{"compound": "V_Si near the SiO₂/4H-SiC(11̄00) interface", "system": "3.8 Å past interface 2 into 4H-SiC, position bonded to 4 carbon atoms", "method": "TASK", "remark": "one site in one model; a metastable level in HSE06; the defect moves or rebonds away from this site; the same calculation in HSE06 missed its lab check", "thermodynamic transition level ε(0/-1) relative to the 4H-SiC valence band maximum [eV]": 1.20}
{"compound": "near-interface carbon interstitial in Al₂O₃/4H-SiC(0001)", "system": "3.6 Å into the 4H-SiC from interface 2, the C face, (000-1), of 4H-SiC against Al2O3, bonded to 1 C + 3 Si at charge +2, bonded to 1 C + 3 Si at charge -2", "method": "TASK", "remark": "one site in one model; not converged with the cell's size; the same calculation in HSE06 missed its lab check", "thermodynamic transition level ε(+2/0) relative to the 4H-SiC valence band maximum [eV]": 0.79, "thermodynamic transition level ε(0/-1) relative to the 4H-SiC valence band maximum [eV]": 1.70}